Computed values

Q: What does r2SCAN give for In substituting for Ti in tetragonal perovskite barium titanium oxide (remark: the perfect host is probably unstable at 0 K)?
A: The closest indium–oxygen distance, charge state +1 is 2.09 Å and the off-center displacement of In (charge state +1) is 0.05 Å.